Simulation summary

gold (Au) [Fm3̄m, cubic], free-standing 1.31 nm diameter [111] nanowire, 55 atoms per unit cell; r²SCAN (remark: not checked against measurements); energy per atom relative to the bulk crystal at 0 K 0.365 eV per atom; excess energy normalized by the nominal surface area at 0 K 1.09 J m⁻²
intermetallic PtAl [P2₁3, cubic], free-standing 0.69 nm thick (110) film, 12 atomic planes thick, aluminum outermost on each side, initially 0.65 Å from the aluminum–platinum plane beneath; PBEsol on rescaled r2SCAN geometries (remark: not checked against measurements); energy per atom relative to the bulk crystal at 0 K 0.518 eV per atom; excess energy normalized by the nominal surface area at 0 K 1.98 J m⁻²
cobalt aluminide (CoAl) [Pm3̄m, cubic], free-standing 0.64 nm diameter [111] nanowire, 14 atoms/cell, cell formula Al₇Co₇; GGA-PBEsol (remark: not checked against measurements); energy per atom relative to the bulk crystal at 0 K 1.255 eV per atom; excess energy normalized by the nominal surface area at 0 K 2.86 J m⁻²
Mo [Im-3m], free-standing 2.37 nm thick (100) film, 15 atomic layers; RPBE on rescaled r2SCAN geometries (remark: not checked against measurements); energy per atom relative to the bulk crystal at 0 K 0.254 eV per atom; excess energy normalized by the nominal surface area at 0 K 3.03 J m⁻²
nickel monosilicide (NiSi) [Pnma, orthorhombic], free-standing 3 nm thick (010) film, 18 monolayers; RPBE on rescaled r2SCAN geometries (remark: not checked against measurements); energy per atom relative to the bulk crystal at 0 K 0.083 eV per atom; excess energy normalized by the nominal surface area at 0 K 1.64 J m⁻²
zirconium nitride (ZrN) [Fm3̄m, cubic], free-standing 0.44 nm diameter [111] nanowire, 10 atoms/cell, cell formula Zr₅N₅; r²SCAN (remark: not checked against measurements; magnetic here, unlike the bulk, perhaps spuriously); energy per atom relative to the bulk crystal at 0 K 1.889 eV per atom; excess energy normalized by the nominal surface area at 0 K 2.76 J m⁻²
platinum (Pt) [Fm3̄m, cubic], free-standing 1.18 nm thick (100) film, 6 monolayers; r2SCAN on rescaled PBEsol geometries (remark: not checked against measurements); energy per atom relative to the bulk crystal at 0 K 0.332 eV per atom; excess energy normalized by the nominal surface area at 0 K 2.05 J m⁻²
Rh [Fm-3m], free-standing 0.8 nm diameter [111] nanowire, 24 atoms per repeat; RPBE on rescaled r2SCAN geometries (remark: not checked against measurements); energy per atom relative to the bulk crystal at 0 K 0.979 eV per atom; excess energy normalized by the nominal surface area at 0 K 2.22 J m⁻²
niobium (Nb) [Im3̄m, cubic], free-standing 1.83 nm thick (100) film, 11 monolayers; r²SCAN (remark: not checked against measurements); energy per atom relative to the bulk crystal at 0 K 0.299 eV per atom; excess energy normalized by the nominal surface area at 0 K 2.39 J m⁻²
Cu [Fm-3m], free-standing 3.03 nm thick (110) film, 24 atomic layers; PBEsol on rescaled r2SCAN geometries (remark: not checked against measurements); energy per atom relative to the bulk crystal at 0 K 0.087 eV per atom; excess energy normalized by the nominal surface area at 0 K 1.87 J m⁻²
copper dialuminide (CuAl₂) [I4/mcm, tetragonal], free-standing 0.37 nm thick (101) film, slab of 6 atomic layers cleaved to leave Al 0.34 Å above the underlying Cu plane on each face; r²SCAN (remark: not checked against measurements); energy per atom relative to the bulk crystal at 0 K 0.601 eV per atom; excess energy normalized by the nominal surface area at 0 K 1.26 J m⁻²
TaP [I41md], free-standing 1.16 nm thick (100) film, 7 atomic layers; RPBE on rescaled r2SCAN geometries (remark: not checked against measurements); energy per atom relative to the bulk crystal at 0 K 0.438 eV per atom; excess energy normalized by the nominal surface area at 0 K 2.55 J m⁻²
NiSi2 [Fm-3m], free-standing 1.86 nm thick (111) film, 18 atomic layers, both faces Si-terminated and cut 0.78 Å above the next Ni layer; PBEsol on rescaled r2SCAN geometries (remark: not checked against measurements); energy per atom relative to the bulk crystal at 0 K 0.109 eV per atom; excess energy normalized by the nominal surface area at 0 K 1.25 J m⁻²
platinum silicide (PtSi) [Pnma, orthorhombic], free-standing 0.57 nm diameter [010] nanowire, 6 atoms/cell, cell formula Pt₃Si₃; RPBE on rescaled r2SCAN geometries (remark: not checked against measurements; run without spin, though it may be magnetic); energy per atom relative to the bulk crystal at 0 K 0.818 eV per atom; excess energy normalized by the nominal surface area at 0 K 1.20 J m⁻²
iridium (Ir) [Fm3̄m, cubic], free-standing 4 nm thick (111) film, 18 monolayers; PBEsol on rescaled r2SCAN geometries (remark: not checked against measurements); energy per atom relative to the bulk crystal at 0 K 0.118 eV per atom; excess energy normalized by the nominal surface area at 0 K 2.68 J m⁻²
molybdenum phosphide (MoP) [P6̄m2, hexagonal], free-standing 0.48 nm thick (0001) film, atomic layers: 3, termination: P on both faces; PBEsol on rescaled r2SCAN geometries (remark: not checked against measurements); E − E_bulk per atom (0 K, μ of excess atoms set to that of black P) 0.659 eV per atom; 0 K surface excess energy per nominal area with a black phosphorus reservoir for off-stoichiometric atoms 1.77 J m⁻²
titanium disilicide (TiSi₂) [Fddd, orthorhombic], free-standing 1.49 nm thick (001) film, cell axes a, b, c in order of increasing length, number of atomic layers: 7; r²SCAN (remark: not checked against measurements); energy per atom relative to the bulk crystal at 0 K 0.234 eV per atom; excess energy normalized by the nominal surface area at 0 K 2.00 J m⁻²
iridium monosilicide (IrSi) [Pnma, orthorhombic], free-standing 0.74 nm diameter [010] nanowire, 10 atoms/cell, cell formula Ir₅Si₅; RPBE on rescaled r2SCAN geometries (remark: not checked against measurements); energy per atom relative to the bulk crystal at 0 K 1.050 eV per atom; excess energy normalized by the nominal surface area at 0 K 2.17 J m⁻²
ruthenium monosilicide (RuSi) [Pm3̄m, cubic], free-standing 0.56 nm diameter [111] nanowire, 10 atoms/cell, cell formula Ru₅Si₅; PBEsol on rescaled r2SCAN geometries (remark: not checked against measurements); energy per atom relative to the bulk crystal at 0 K 1.456 eV per atom; excess energy normalized by the nominal surface area at 0 K 2.64 J m⁻²
cobalt (Co) [Fm3̄m, cubic], free-standing 2.2 nm thick (111) film, 11 monolayers; r2SCAN on rescaled PBEsol geometries (remark: not checked against measurements); energy per atom relative to the bulk crystal at 0 K 0.144 eV per atom; excess energy normalized by the nominal surface area at 0 K 2.38 J m⁻²
aluminum (Al) [Fm3̄m, cubic], free-standing 1.47 nm diameter [110] nanowire, 30 atoms per unit cell; r²SCAN (remark: not checked against measurements); energy per atom relative to the bulk crystal at 0 K 0.289 eV per atom; excess energy normalized by the nominal surface area at 0 K 1.07 J m⁻²
scandium trialuminide (Al₃Sc) [Pm3̄m, cubic], free-standing 1.3 nm diameter [100] nanowire, 32 atoms/cell, cell formula Al₂₄Sc₈; RPBE on rescaled r2SCAN geometries (remark: not checked against measurements); energy per atom relative to the bulk crystal at 0 K 0.471 eV per atom; excess energy normalized by the nominal surface area at 0 K 1.41 J m⁻²
Ru [P63/mmc], free-standing 1.15 nm diameter [10-10] nanowire, 36 atoms per repeat; PBEsol on rescaled r2SCAN geometries (remark: not checked against measurements); energy per atom relative to the bulk crystal at 0 K 1.074 eV per atom; excess energy normalized by the nominal surface area at 0 K 3.69 J m⁻²
silver (Ag) [Fm3̄m, cubic], free-standing 1.06 nm diameter [100] nanowire, 21 atoms per unit cell; PBEsol on rescaled r2SCAN geometries (remark: not checked against measurements); energy per atom relative to the bulk crystal at 0 K 0.490 eV per atom; excess energy normalized by the nominal surface area at 0 K 1.24 J m⁻²
Ta [Im-3m], free-standing 0.48 nm thick (111) film, 5 atomic layers; r²SCAN (remark: not checked against measurements; magnetic here, unlike the bulk, perhaps spuriously); energy per atom relative to the bulk crystal at 0 K 1.387 eV per atom; excess energy normalized by the nominal surface area at 0 K 2.93 J m⁻²
tungsten carbide (WC) [P6̄m2, hexagonal], free-standing 0.43 nm thick (0001) film, atomic layers: 3, termination: W on both faces; r²SCAN (remark: not checked against measurements); excess energy with respect to bulk at 0 K with metallic tungsten as the reference for surplus atoms 1.066 eV per atom; surface energy per nominal area at 0 K (excess atoms referenced to W metal) 3.48 J m⁻²
cobalt monosilicide (CoSi) [P2₁3, cubic], free-standing 1.1 nm thick (100) film, 20-atomic-layer slab, Co/Si termination on both sides, each cut 1.32 Å above the adjacent Co/Si layer; PBEsol on rescaled r2SCAN geometries (remark: not checked against measurements); energy per atom relative to the bulk crystal at 0 K 0.360 eV per atom; excess energy normalized by the nominal surface area at 0 K 3.00 J m⁻²
osmium (Os) [P6₃/mmc, hexagonal], free-standing 0.86 nm thick (0001) film, 4 monolayers; r²SCAN (remark: not checked against measurements); energy per atom relative to the bulk crystal at 0 K 0.653 eV per atom; excess energy normalized by the nominal surface area at 0 K 3.22 J m⁻²
niobium arsenide (NbAs) [I4₁md, tetragonal], free-standing 0.81 nm diameter [100] nanowire, 10 atoms/cell, cell formula Nb₅As₅; RPBE on rescaled r2SCAN geometries (remark: not checked against measurements); energy per atom relative to the bulk crystal at 0 K 0.691 eV per atom; excess energy normalized by the nominal surface area at 0 K 1.24 J m⁻²
ruthenium aluminide (RuAl) [Pm3̄m, cubic], free-standing 1.48 nm thick (110) film, 7 monolayers; r²SCAN (remark: not checked against measurements; magnetic here, unlike the bulk, perhaps spuriously); energy per atom relative to the bulk crystal at 0 K 0.273 eV per atom; excess energy normalized by the nominal surface area at 0 K 2.44 J m⁻²
CoSi2 [Fm-3m], free-standing 0.61 nm thick (111) film, 6 atomic layers, both faces Si-terminated and cut 0.77 Å above the next Co layer; RPBE on rescaled r2SCAN geometries (remark: not checked against measurements); energy per atom relative to the bulk crystal at 0 K 0.328 eV per atom; excess energy normalized by the nominal surface area at 0 K 1.26 J m⁻²
titanium nitride (TiN) [Fm3̄m, cubic], free-standing 1.91 nm thick (100) film, 9 monolayers; RPBE on rescaled r2SCAN geometries (remark: not checked against measurements); energy per atom relative to the bulk crystal at 0 K 0.064 eV per atom; excess energy normalized by the nominal surface area at 0 K 1.01 J m⁻²